First-principles data

AuIn7Ga24P32 [P-42m, #111] by r²SCANh -> volume 21.3 Å³/atom
MgAl2GeAs4 [Pmn21] by r²SCAN+rVV10 -> shear modulus 35 GPa, Young's modulus 90 GPa
ScIn2GaO6 [Pna2_1, #33] by r2SCAN -> density 5.88 g/cm³, energy above competing phases 51 meV/atom, cohesive energy 5.23 eV/atom
Na3SbO [P1, #1] by r2SCAN -> bulk modulus 24 GPa
CaCu2SiS4 (001) surface [I-42m, #121] by RPBE -> adsorption energy of H by RPBE 1.30 eV
Sr3NiCu2 [Cmcm, #63] by r2SCAN -> bulk modulus 25 GPa
Cu2Si7O15 [P21] by HSEsol -> volume 12.7 Å³/atom
Na5VWSe8 [C2] by HSE06 -> computed band gap 1.48 eV
Pb2HfO6 [P2_1/c, #14] by HSE06 -> computed least direct gap 1.97 eV
Y8Rh3Pd21 [Fm-3m, #225] by r2SCAN -> computed band gap 0.00 eV
LaCoGe3 [I4mm, #107] by r2SCAN -> bulk modulus 103 GPa
ThVN2 [Pnma, #62] by r2SCAN -> bulk modulus 196 GPa
NiZr8As4Te8 [R3m, #160] by r2SCAN -> bulk modulus 32 GPa
ScHf4O9(OH) [Pca2_1, #29] by r2SCAN -> density 8.79 g/cm³, energy above competing phases 23 meV/atom, cohesive energy 7.30 eV/atom
InGaTeO6 [P321], (01-11) surface by r2SCAN (remark: may be polar) -> surface energy 1.31 J/m2
Ag2CdGeSe4 [I-4, #82] by r²SCAN+rVV10 -> magnetic moment 0.00 μB/atom